DFT results

With RPBE//rev-vdW-DF2, we obtain for *HCOOH → *HCOO + *H on CO*-precovered Ir(211), 9.1 CO* nm⁻² (A = 1.09 nm²) (remark: any barrier to entering the layer is left out) an energy of the transition state relative to the gas-phase reactant of 1.24 eV.
Calculations on the reaction (CH3)3CNH2* → (CH3)3CNH* + H* on Mo(110) precovered with 2.3 acac per nm² (1.75 nm² cell, acac: acetylacetonate) with r2SCAN+rVV10//rev-vdW-DF2 (remark: the same calculation in rev-vdW-DF2 missed its lab check on clean surfaces' barriers; the layer has a lower arrangement that the search missed; the barrier may be too high, as the path starts above the reactants' lowest state; any barrier to entering the layer is left out) yield an energy of the transition state relative to the gas-phase reactant of 0.00 eV.
Calculations on the reaction Sc(MeCp)3* → Sc(cyclo[C(CH2)CHCHCHCH])(MeCp)2* + H* on Al/Sc-terminated Al3Sc(111) precovered with 10.3 Sc per nm² (A = 2.03 nm²) with r2SCAN+rVV10//rev-vdW-DF2 (remark: the same calculation in rev-vdW-DF2 missed its lab check on clean surfaces' barriers; the surface itself rearranges; only an estimate, as no saddle converged; a reactant or product has no intact minimum) yield an energy of the transition state relative to the gas-phase reactant of -3.83 eV.
With optB88-vdW//rev-vdW-DF2, we obtain for the decomposition of Ni(CH$_2$CHCH$_2$)$_2$* to Ni(CH$_2$CHCH$_2$)(CH$_2$CCH$_2$)* + H* over silicon-terminated NiSi$_2$(111) with preadsorbed chlorine (7.8 atoms/nm²) (A = 1.15 nm²) (remark: the same calculation in rev-vdW-DF2 missed its lab check on clean surfaces' barriers; the surface itself rearranges; the layer rearranges into a higher form than its reference, and a lower one may exist) an energy of the transition state relative to the gas-phase reactant of 1.82 eV.
Calculations on the reaction Co(iPr-dad)2* → Co(CH3CH(CH3)NCHCNCH(CH3)CH3)(iPr-dad)* + H* on Si-terminated CoSi2(111) precovered with 4.0 CH3 per nm² (1.49 nm² cell, iPr-dad: 1,4-diisopropyl-1,4-diazabutadiene) with optB88-vdW//rev-vdW-DF2 (remark: the same calculation in rev-vdW-DF2 missed its lab check on clean surfaces' barriers; the layer rearranges into a higher form than its reference, and a lower one may exist; any barrier to entering the layer is left out) yield an energy of the transition state relative to the gas-phase reactant of -0.53 eV.
With RPBE//rev-vdW-DF2, we obtain for CH$_3$OH* → CH$_2$OH* + H* on acac-precovered Ru(10$\bar{1}$5) (1.8 acac/nm²) (1.69 nm² cell, acac: acetylacetonate) (remark: any barrier to entering the layer is left out) an energy of the transition state relative to the gas-phase reactant of 0.54 eV.
With RPBE//rev-vdW-DF2, we obtain for the reaction Al(CH3)2F* → Al(CH3)2* + F* on Rh(100) (remark: only an estimate, as no saddle converged; a reactant or product has no intact minimum) an energy of the transition state relative to the gas-phase reactant of 0.67 eV.
Calculations on the reaction AlCpI2* → AlI2* + (Cp)* on Al/Cu-terminated η2-CuAl(001) (axes b < c < a) with optB88-vdW//rev-vdW-DF2 (remark: the same calculation in rev-vdW-DF2 missed its lab check) yield an energy of the transition state relative to the gas-phase reactant of -1.79 eV.